First-principles data

crystal & space group & case & method & remark & result \\
\hline
non-crystalline Al2O3 carrying 7.2 OH per nm² of surface & - & surface O atom (bonded to 3 Al; accepting an H bond from O; 2.9 Å below the adsorbate-free surface's top heavy atom) beside intact adsorbed SiH2Cl2, coverage 0.90 × 10¹⁴ cm⁻² & r2SCAN on r2SCAN+rVV10 geometries & one small patch, and a learned potential made the glass; the surface is metastable, as it has a lower form; a bond of the surface opens & Bader charge of O (ground state) -1.63 e; Bader charge of O (with the core hole, counting its charge) -0.94 e \\
hydroxylated monoclinic HfO2(-111), with 2.3 terminal OH and 2.3 bridging OH per nm² & - & surface O atom (bonded to H and 2 Hf; 0.3 Å below the adsorbate-free surface's top heavy atom) beside intact adsorbed NMe3, coverage 0.76 per nm² & r2SCAN on r2SCAN+rVV10 geometries & - & Bader charge of O (ground state) -1.29 e; Bader charge of O (with the core hole, counting its charge) -1.00 e \\
bare RuAl(110) & - & O atom (bonded to O, and to Ru of the surface; one of 2 alike) of intact adsorbed O2, coverage 1.00 per nm² & r2SCAN on r2SCAN+rVV10 geometries & at best metastable, as a reacted form is lower & Bader charge of O (ground state) -0.38 e; Bader charge of O (with the core hole, counting its charge) -0.31 e; adsorbate's gain of Bader electrons with the core hole (which overstates the charge transfer) 0.85 \\
HfZrO4 & Pc & Si on Hf's site next to interstitial O, polar orthorhombic phase, Hf and Zr in alternate (001) planes, charge 0 & DFT (r2SCAN) & - & Bader charge of O (one atom 2.7 Å from the defect's centre) -1.44 e; Bader charge of O (one atom 3.1 Å from the defect's centre) -1.30 e; Bader charge of O (one atom 3.3 Å from the defect's centre) -1.31 e; Bader charge of O (one atom 3.4 Å from the defect's centre) -1.32 e; Bader charge of Zr (mean over 2 atoms 3.5 Å from the defect's centre) 2.67 e; Bader charge of Hf (mean over 2 atoms 3.6 Å from the defect's centre) 2.65 e \\
(101) face of alpha-cristobalite SiO2 carrying 4.9 hydroxyls per square nanometre as single silanols & - & surface O atom (bonded to H and Si, and to Hf of the adsorbate; 0.1 Å above the adsorbate-free surface's top heavy atom) beside the adsorbed product of the step O-Hf(NEtMe)2(OH)* + H2O → O-Hf(NEtMe)(OH)2* + HNEtMe (earlier: Hf(NEtMe)4 binds at O-H and loses NEtMe as HNEtMe, then H2O replaces the grafted group's NEtMe with OH, releasing HNEtMe), coverage 0.61 × 10¹⁴ cm⁻² & r2SCAN on r2SCAN+rVV10 geometries & the product may have lower forms & Bader charge of O (ground state) -1.45 e; Bader charge of O (with the core hole, counting its charge) -1.02 e \\
InGaZnO4 & P2/m, #10 & point defect P_O, Ga and Zn arranged in rows, +1 charge state, oxygen site bonded to 2 Ga at 1.90 Å and 2 Zn at 1.99–2.34 Å & DFT (r2SCAN) & - & Bader charge of O (mean over 3 atoms 3.2 Å from the defect's centre) -1.29 e; Bader charge of O (mean over 2 atoms 3.3 Å from the defect's centre) -1.30 e; Bader charge of O (one atom 3.4 Å from the defect's centre) -1.30 e; Bader charge of O (one atom 3.5 Å from the defect's centre) -1.30 e; Bader charge of In (mean over 2 atoms 3.9 Å from the defect's centre) 1.93 e; Bader charge of Ga (one atom 4.3 Å from the defect's centre) 1.89 e \\
bixbyite In2O3 & Ia-3 & Hf on In's site next to a vacancy of In, charge -2, on the In site with 6 O at 2.18 Å and the In site with 6 O at 2.13 to 2.23 Å & DFT (r2SCAN) & - & Bader charge of O (one atom 3.1 Å from the defect's centre) -1.25 e; Bader charge of O (one atom 3.2 Å from the defect's centre) -1.32 e; Bader charge of O (one atom 3.7 Å from the defect's centre) -1.32 e; Bader charge of O (mean over 2 atoms 3.9 Å from the defect's centre) -1.25 e; Bader charge of In (mean over 2 atoms 4.4 Å from the defect's centre) 1.93 e; Bader charge of In (one atom 5.0 Å from the defect's centre) 1.93 e \\
a-HfO2 between two TaN(001) contacts & - & O atom (bonded to 1 Ta at 2.12 Å and 3 Hf at 2.17 to 2.22 Å; 2.0 Å into the amorphous HfO2 from the electrode's outer plane) in a stack & DFT (r2SCAN) & one small model of the interface & Bader charge of O (ground state) -1.37 e; gain of electrons on the atom with a core hole (in the bands within about 1 eV of the Fermi level) 0.00 \\
pristine ruthenium (0001) substrate & - & O atom (bonded to C, and to Ru of the surface; one of 3 alike) of intact adsorbed tricarbonyl(1,3-cyclohexadiene)ruthenium, coverage 0.99 × 10¹⁴ cm⁻² & r2SCAN on r2SCAN+rVV10 geometries & at best metastable, as a reacted form is lower & Bader charge of O (ground state) -1.13 e; Bader charge of O (with the core hole, counting its charge) -0.75 e; adsorbate's gain of Bader electrons with the core hole (which overstates the charge transfer) 0.84; range of the initial-state O 1s shifts over the like atoms (highest less lowest) 0.13 eV \\
m-ZrO2 & - & Cl_O–Vac_O center, net charge +3, at the O lattice position having 3 Zr atoms 2.05 to 2.16 Å away & DFT (r2SCAN) & - & Bader charge of O (one atom 3.0 Å from the defect's centre, the higher in value of 2 sorts there) -1.29 e; Bader charge of O (one atom 3.2 Å from the defect's centre) -1.29 e; Bader charge of O (mean over 2 atoms 3.6 Å from the defect's centre) -1.33 e; Bader charge of O (one atom 3.7 Å from the defect's centre) -1.31 e; Bader charge of Zr (one atom 3.7 Å from the defect's centre) 2.64 e; Bader charge of O (one atom 3.8 Å from the defect's centre) -1.31 e \\
pristine iridium (111) substrate & - & O atom (bonded to Ru, and to Ir of the surface; one of 3 alike) of intact adsorbed RuO4, coverage 0.98 × 10¹⁴ cm⁻² & r2SCAN on r2SCAN+rVV10 geometries & at best metastable, as a reacted form is lower & Bader charge of O (ground state) -0.74 e; Bader charge of O (with the core hole, counting its charge) -0.60 e; adsorbate's gain of Bader electrons with the core hole (which overstates the charge transfer) 0.88; range of the initial-state O 1s shifts over the like atoms (highest less lowest) 0.11 eV \\
gaseous dimethoxydimethylsilane (SiMe2(OMe)2) & - & O atom (bonded to C and Si; one of 2 alike), single molecule in vacuum & r2SCAN on r2SCAN+rVV10 geometries & - & Bader charge of O (ground state) -1.39 e; Bader charge of O (with the core hole, counting its charge) -0.78 e \\
MgO & Fm-3m & B on Mg's site next to interstitial H, charge 0, atom: O with 1 B at 1.56 Å and 5 Mg at 2.07 to 2.32 Å, 1.6 Å from the defect & DFT (r2SCAN) & - & Bader charge of O (ground state) -1.66 e; change in the Bader charge of O (from the perfect crystal) 0.01 e \\
wurtzite ZnO & P63mc, #186 & Cu_Zn–Si_Zn center, charge +1, atom: O with 1 Si at 1.63 Å and 2 Zn at 2.03 to 2.04 Å, 1.6 Å from the defect & DFT (r2SCAN) & - & Bader charge of O (ground state) -1.50 e; change in the Bader charge of O (from the perfect crystal) -0.23 e \\
added oxygen atom in amorphous Ta50C25N25 & - & single supercell, lowest-energy position, d(Ta) = 1.98, 1.99, 2.17 Å & DFT (r2SCAN) & a learned potential made the glass & Bader charge of O -1.24 e; rough partial volume of O -0.6 Å³; largest displacement of a host atom (one of Ta) 0.83 Å \\
O(2×1)/Mo(110) with threefold-hollow adsorption at θ_O = 0.5 & - & surface O atom (bonded to 3 Mo, and to Ru of the adsorbate; 0.1 Å above the adsorbate-free surface's top heavy atom) beside reacted (benzene)(1,3-cyclohexadiene)ruthenium (split into C6H8Ru (on Mo and O) and C6H6 (with no bond to the surface)), coverage 0.89 × 10¹⁴ cm⁻² & r2SCAN on r2SCAN+rVV10 geometries & other products may be lower & Bader charge of O (ground state) -1.09 e; Bader charge of O (with the core hole, counting its charge) -0.76 e \\
pristine NiAl (110) facet & - & O atom (in C2H3O; bonded to C, and to Al of the surface; accepting an H bond from O) of reacted acetic acid (split into C2H3O (on Al and Ni) and OH (on Al and Ni)), coverage 1.08 × 10¹⁴ cm⁻² & r2SCAN on r2SCAN+rVV10 geometries & other products may be lower & Bader charge of O (ground state) -1.34 e; Bader charge of O (with the core hole, counting its charge) -0.84 e; adsorbate's gain of Bader electrons with the core hole (which overstates the charge transfer) 0.79 \\